Q: What does DLPNO-CCSD(T)/CBS//B3LYP-D4 plus ωB97M-V/SMD solvation give for the aqueous cleavage of the Ge-O bond of GeH2(SiH3)-OH (a cluster model of SiGe) by HF (3 further explicit waters, etchant at 1 mol/L, associative path) (remark: this method missed its lab check)?
A: The complexation free energy at 25 °C (reactant complex minus separated reactants) is 21.1 kJ mol⁻¹, the Gibbs free energy of the first transition state (Ge-F bond formation and 4 H transfers) relative to the separated reactants at 25 °C is 84.0 kJ mol⁻¹, the Gibbs free energy of the intermediate (adduct) relative to the separated reactants at 25 °C is 15.7 kJ mol⁻¹ and the ΔG_PC relative to isolated reactants (T = 25 °C) is 15.2 kJ mol⁻¹.

Task: estimate the PBE0-D3(BJ)//ωB97X-D3(BJ) result for the bimolecular gas-phase exchange MoO2Br2 + Al(CH3)3 → MoO2(CH3)Br + Al(CH3)2Br (remark: not checked against measurements).
Answer: activation enthalpy at 298 K relative to the separated reactants on the singlet surface -39.8 kJ mol⁻¹

Task: estimate the transition-state theory on r2SCAN+rVV10 result for the reaction [C4H9O3P]H* + RuO4 → [C4H9O3P]ORuO2(OH)* at a full inhibitor layer of butylphosphonic acid (bound by BuPO3H2 + OH* → PC4H10O3* + H2O; 3.4 per nm²), less one molecule per cell, on amorphous SiO2 film surface with an areal OH density of 4.1/nm² (supercell area 1.45 nm², p_gas = 10 Pa) (remark: not checked against measurements; one patch of a glass that a learned potential made; the slab has a lower form; with estimated vibrations).
Answer: Arrhenius activation energy of the reaction from the adsorbed state at 250 °C 1.06 eV, log10 of the prefactor of the reaction from the adsorbed state in s⁻¹ at 250 °C 12.0, log10 of the forward rate constant from the adsorbed state (s⁻¹) at 250 °C 1.8, log10 of the reverse rate constant in s⁻¹ at 250 °C -4.0 and log10 of the reactive uptake coefficient at 250 °C -8.5

Q: What does transition-state theory on optB88-vdW//r2SCAN+rVV10 (no better than guessing on published processes) give for the initial uptake of tricarbonyl(trimethylenemethane)ruthenium after the inhibitor butanethiol (100 Pa; a full layer wherever it stays) on model native CuO_x surface (Cu2O(100), 5.6 bridge-bonded OH per nm²) relative to an amorphous SiO2 surface (4.1 OH per nm²) (p_precursor = 10 Pa) (remark: r2SCAN+rVV10 missed its lab check on sticking probabilities; first steps on ideal surfaces, not a film's selectivity; one patch of a glass that a learned potential made; the reference surface relaxed to a lower form; the slab has a lower form; this approach missed its lab check on selectivity; uptake on oxidised Cu may be too low)?
A: The decimal log of the ratio of uptake rates on oxidized Cu and on SiO2 at 150 °C is -72.4.

Q: What does r2SCAN+rVV10 give for the reaction Ti-O + H2O → Ti-OH + H-O of one molecule with one Ti-O bond in SrTiO3 with an amorphous structure (at one 1.76 Å bond picked for a low transition state, with the attacked Ti bonded to 5 O, and the leaving O to 1 Ti and 2 Sr at angles of 96° and 141° to the bond, with the molecule beside it, before it reacts) (remark: a learned potential made the glass; other bonds change too)?
A: The Ti–O distance for the scissile bond (attacked to departing atom) is 1.78 Å, the d(Ti–O) between the attacked atom and the O from the molecule is 2.88 Å, the O–H distance (O from the molecule, H the transferred atom) is 1.00 Å and the interatomic distance between the departing O and the migrating H is 1.71 Å.

Q: What does harmonic transition-state theory on r2SCAN+rVV10//rev-vdW-DF2 give for dissociation of adsorbed cyclo[C(CH2)CCCCHCH] into cyclo[C(CH)CCCCHCH]* and H* on Ru(10-15) (remark: the same calculation in rev-vdW-DF2 missed its lab check on barriers)?
A: The log10 of the forward rate coefficient in s⁻¹ at 200 °C is 7.7, the log10 of the forward rate coefficient in s⁻¹ at 300 °C is 8.6, the log10 of the forward rate coefficient in s⁻¹ at 400 °C is 9.3 and the log10 of the backward rate constant in site⁻¹ s⁻¹ at 300 °C and unit coverages is 7.8.

Task: estimate the r2SCAN+rVV10 result for indium-doped wurtzite GaN (16.7% of cation sites) ((0001) layer biaxially strained by +2%, one Ga40In8N48 quasirandom cell, no configurational averaging).
Answer: mean Bader charge on Ga atoms 1.65 e, mean Bader charge on In atoms 1.57 e and mean Bader charge on N atoms -1.64 e

Task: estimate the PBE0-D3(BJ)//ωB97X-D3(BJ) result for gaseous InMe2F (name: fluorodimethylindium) (remark: not checked against measurements).
Answer: VIE 9.75 eV, adiabatic IE 8.96 eV, adiabatic electron affinity 0.64 eV and VDE of the anion 1.51 eV

Q: What does DFT (r2SCAN) give for a Ga atom (with a share of the trapped electrons; neighbours O at 1.81, 1.83 and 1.96 Å; nearest metal Ga at 2.60 Å; 1.56 Å from the defect) at an O vacancy (charge 0; the missing O was bonded to 2 Ga and 1 Zn; nearest metals Ga at 1.6 Å, Ga at 1.6 Å, Zn at 2.0 Å, Zn at 3.8 Å and In at 3.8 Å) in glassy InGaZnO4 (remark: such values missed their lab check; a learned potential made the glass)?
A: The C_Q (e²qQ/h) of ⁷¹Ga is 25.2 MHz and the η_Q is 0.31.

Task: estimate the HSE06 on r2SCAN+rVV10 geometries result for aluminum and scandium co-doped monoclinic HfO2 (P21/c) on 6.25% and 6.25% of cation sites respectively, with 3.12% of O sites vacant for charge compensation (no applied stress, one SQS realization with cell contents Hf28Al2Sc2O62) (remark: not checked against measurements).
Answer: energy of the highest filled state with respect to the polar Pca2_1 phase's, with the anions as the alignment reference 0.00 eV and anion-aligned conduction band edge, with the polar Pca21 phase's conduction band edge as zero -0.44 eV

Q: What does ωB97X-D3(BJ) give for gaseous WOS (name: oxosulfidotungsten) (remark: a ground state's spin is unsure)?
A: The d(W–O) is 1.679 Å, the d(W–S) is 2.096 Å and the O-W-S bond angle is 109 °.

Task: estimate the ωB97M-V//ωB97X-D3(BJ) result for the reactant complex (RC) for the insertion reaction SiH3CH3 + SiH2 → CH3SiH2SiH3 in the gas phase (2S+1 = 1) (remark: not checked against measurements).
Answer: enthalpy relative to the separated reactants at 298 K -49.6 kJ mol⁻¹

Task: estimate the PBEsol ΔSCF on r2SCAN+rVV10 geometries result for a Cl atom (bonded to Si of the surface) of reacted PCl3 (split into Cl2P (on Ni and Si) and Cl (on Si)) on bare Pnma-NiSi(010) (shortest cell edge along b) (coverage 0.89 × 10¹⁴ cm⁻²) (remark: not checked against measurements; the thin slab distorts; the surface is metastable, as it has a lower form; other products may be lower).
Answer: Cl 2p3/2 BE shift (after adding the work function of the surface without adsorbates, reference: Cl attached to P in PCl3 vapor) -2.99 eV

Task: estimate the one-shot HSE06 on r2SCAN+rVV10 orbitals and geometries result for a (100)-cut slab of B1-GaN (Fm-3m) with 9 cationic layers and vacuum on both sides (uncovered surfaces) (remark: not checked against measurements; the k-mesh can miss a band edge).
Answer: ionisation energy (mean of both faces) 5.28 eV, E_vac − E_CBM averaged over both faces 4.07 eV and calculated E_gap (counting any surface states) 1.21 eV

Q: What does DFT (PBEsol) give for the Mo adatom on pseudomorphic 2 ML Ru/Rh(111) (remark: the added element's arrangement is assumed)?
A: The shortest distance to an Ru atom at the transition state of the lowest-barrier hop is 2.27 Å, the saddle-point height over the outermost atom of the clean surface, lowest-energy hopping path is 1.74 Å, the Bader charge at the saddle point for the most favorable hop is 0.46 e and the Hirshfeld spin moment (absolute value) of the diffusing adatom at the top of the lowest hopping barrier is 0.00 μB.

Q: What does r2SCAN+rVV10 give for the reaction Br* + H* → HBr(g) (recombinative desorption) at an atom of a step's edge and a top atom bonded to it (Si-Br and C-H) on otherwise H-covered 4H-SiC(000-1) with bilayer steps (2.62 nm² cell) (remark: the saddle may be that of another motion)?
A: The q_B(reacting C, TS) is -2.79 e, the q_B(reacting Si, TS) is 2.73 e, the q_B(reacting H, TS) is 0.15 e and the q_B(reacting Br, TS) is -0.11 e.

Task: estimate the RPBE//rev-vdW-DF2 result for the reaction AlH2(iPr-amd)* → AlH2* + iPr-amd* on Cu(111) (iPr-amd: N,N'-diisopropylacetamidinate) (remark: this method puts whole depositions too far uphill).
Answer: ΔE_rxn (species adsorbed separately) 2.01 eV

Q: What does r2SCAN+rVV10 give for one Ag atom on a free-standing pristine TiS2 monolayer with the octahedral 1T structure (adsorption site, 48-atom periodic sheet)?
A: The WF, atom side is 5.16 eV.

Task: estimate the r2SCAN+rVV10 result for the 6-cation-layer rutile (P42/mnm) TiO2(101) slab in vacuum (2×1 slab model with a 50 Å² cross section, 3 H2O added to each of its two faces) (remark: not checked against measurements; sensitive to the arrangement of H; the k-mesh can miss a band edge).
Answer: IP (surface with the higher vacuum level) 6.33 eV, ionisation potential referenced to the lower of the two faces' vacuum levels 6.26 eV, electron affinity χ on the side with the higher vacuum level 3.90 eV, electron affinity of the surface with the lower vacuum level 3.83 eV and calculated E_gap (counting any surface states) 2.43 eV

Q: What does r2SCAN+rVV10 give for rearranged F-containing amorphous HfO2 after replacement of 3.3 O/nm² with 2 F each (1.20 nm² surface cell) (remark: a rebuilt layer, which a real surface needn't reach; one patch of a glass that a learned potential made; the slab may be too thin)?
A: The mean Bader charge of added F bonded to 1 Hf is -0.69 e and the ⟨d(F–Hf)⟩ for added F bonded to 1 Hf is 1.899 Å.

Q: What does r2SCAN+rVV10 give for the reaction Ru(cymene)(chd) → Ru(cymene)* + chd (Ru(cymene)(chd) = (1,3-cyclohexadiene)(p-cymene)ruthenium) on β-Si3N4(0001) with 6.0 × 10¹⁴ cm⁻² OH and 6.0 × 10¹⁴ cm⁻² NH (1.50 nm² supercell) (remark: this method missed its lab check on barriers; a lower path may exist; from a constrained structure, not a true saddle; the slab has a lower form)?
A: The reaction barrier from the adsorbed state is 3.43 eV and the ΔE‡ relative to the separated reactants is 2.55 eV.

Task: estimate the r2SCAN on r2SCAN+rVV10 geometries result for a C atom (bonded to H, 2 C and Mg; C-C 1.41 to 1.42 Å, C-Mg 2.48 Å; one of 5 alike) of intact adsorbed MgCp2 on Mo(110)-(2×1) with 0.5 ML of O in threefold hollow sites (coverage 0.89 × 10¹⁴ cm⁻²) (remark: partly dissociated, with a bond stretched by over 18%).
Answer: Bader effective charge of carbon in the ground state -0.21 e, final-state partial charge on C from Bader analysis, including the charge of the core hole -1.28 e, extra electrons in the adsorbate's Bader volumes with the core hole relative to the ground state (overestimate of charge transfer) 0.39 and spread of initial-state C 1s binding-energy shifts over like sites (maximum minus minimum) 0.13 eV

Task: estimate the DFT (r2SCAN) result for the IDB* configuration of the (11-20) inversion domain boundary in CdS (#186) (with a periodicity of 30 Å) (remark: not checked against measurements; a shift away from the gap comes only from the repetition).
Answer: calculated narrowing of the energy gap E_g -0.011 eV, ΔE_VBM (E_VBM minus that of the perfect crystal) 0.009 eV and CBM shift relative to the perfect crystal 0.020 eV

Task: estimate the LDA on r2SCAN+rVV10 geometries result for a vacuum-separated HfO2 (001) slab containing 6 cation planes and constructed from the non-centrosymmetric orthorhombic structure (space group Pca2_1) (polar axis ∥ c, per 1×2 cell of 52 Å²: 2 OH⁻ on the positive face, 2 H⁺ on the negative face, 1 Mg-for-Hf substitutions, 1 O vacancy, with Mg in the surface cation layer at the positive end of the polarization) (remark: not checked against measurements; sensitive to the arrangement of H).
Answer: vacuum-level offset of the doped film minus that of the undoped film (positively polarized surface relative to negatively polarized surface) -0.28 eV